Computed values

Task: estimate the HSE06 result for ScMoO₄ (space group Pbcn).
Answer: theoretical minimum direct band gap 1.54 eV and theoretical electronic band gap Eg with SOC included 1.33 eV

Q: What does r²SCAN give for the (10-11) surface of TiTaC (space group P3m1)?
A: The surface energy γ is 2.3 J m⁻².

Q: What does r²SCAN give for the (201) facet of TiMo₂B₂ (space group P4/mbm)?
A: The surface energy γ is 3.0 J m⁻².

Task: estimate the r²SCAN+rVV10 result for the (001) facet of AuSn₃Se₂ (space group I4/mmm).
Answer: surface energy γ 0.4 J m⁻²

Task: estimate the r²SCAN+U result for CaFeAsO₅ (space group P1̄).
Answer: total magnetic moment per atom 0.0 μ_B/atom

Task: estimate the r²SCAN result for IrSiTe (space group Pbca).
Answer: ρ 10.04 g/cm³, E_compound − E_competing phases -37 meV atom⁻¹ and E_coh per atom 5.24 eV atom⁻¹

Q: What does r²SCAN give for MnAl₃₁O₄₈ (space group P1)?
A: The ρ is 4.03 g/cm³, the E_compound − E_competing phases is 9 meV atom⁻¹ and the E_coh per atom is 6.40 eV atom⁻¹.

Q: What does r²SCAN give for Cs₂HfF₆ (space group P3̄m1)?
A: The hole polaron level above the VBM is 4.71 eV and the STH binding energy is 1.89 eV.

Q: What does r²SCAN give for Ba₃GaO₅ (space group I4/mcm)?
A: The heat of formation is -2.5 eV atom⁻¹.

Task: estimate the r²SCAN result for La₃BeInS₇ (space group P6₃).
Answer: total magnetic moment per atom 0.0 μ_B/atom

Q: What does HSE06 give for CuSn₁₂Si₁₆As₃ (space group P1)?
A: The theoretical minimum direct band gap is 0.32 eV and the theoretical electronic band gap Eg with SOC included is 0.15 eV.

Task: estimate the r²SCAN result for Li₂Mg₇ (space group Fmmm) (non-spin-polarized).
Answer: heat of formation 0.0 eV atom⁻¹